Calculated properties

r2SCAN meta-GGA run on monoclinic LaSiP₃ in P2₁/c finished: high-frequency relative permittivity = 11.2, ionic part of the relative permittivity = 6.60, optical refractive index = 3.35, birefringence Δn = 0.095, sub-bandgap reflectance = 0.292, electronic polarizability volume = 20.4 Å³ per formula unit
HSE06 hybrid DFT run on orthorhombic Na₂UO₄ in Pbam finished: high-frequency relative permittivity = 3.30, optical refractive index = 1.82, birefringence Δn = 0.386, sub-bandgap reflectance = 0.084, electronic polarizability volume = 10.0 Å³ per formula unit
r²SCAN and r²SCAN+rVV10 run on tetragonal Sr₂Ca₂Sb₂S in I4/mmm finished: high-frequency relative permittivity = 7.97, ionic part of the relative permittivity = 18.3, optical refractive index = 2.82, birefringence Δn = 0.125, sub-bandgap reflectance = 0.227, electronic polarizability volume = 38.0 Å³ per formula unit
HSE06 hybrid DFT run on orthorhombic Bi₃NF₆ in Pbcm finished: high-frequency relative permittivity = 3.73, optical refractive index = 1.93, birefringence Δn = 0.138, sub-bandgap reflectance = 0.101, electronic polarizability volume = 17.5 Å³ per formula unit
r2SCAN meta-GGA run on tetragonal MgZrNi₂Sb₂ in I-42d finished: high-frequency relative permittivity = 18.6, ionic part of the relative permittivity = 4.94, optical refractive index = 4.32, birefringence Δn = 0.065, sub-bandgap reflectance = 0.389, electronic polarizability volume = 22.9 Å³ per formula unit
HSE06 hybrid DFT run on monoclinic RbAu(IO₃)₄ in C2 finished: high-frequency relative permittivity = 3.68, optical refractive index = 1.92, birefringence Δn = 0.279, sub-bandgap reflectance = 0.099, electronic polarizability volume = 33.9 Å³ per formula unit
HSE06 hybrid DFT run on NiRhF6 in R-3 finished: high-frequency relative permittivity = 3.16, optical refractive index = 1.78, birefringence Δn = 0.041, sub-bandgap reflectance = 0.079, electronic polarizability volume = 9.51 Å³ per formula unit
HSE06 hybrid DFT run on tetragonal CsTiF₄ in P4/nmm finished: high-frequency relative permittivity = 2.29, optical refractive index = 1.51, birefringence Δn = 0.024, sub-bandgap reflectance = 0.042, electronic polarizability volume = 7.43 Å³ per formula unit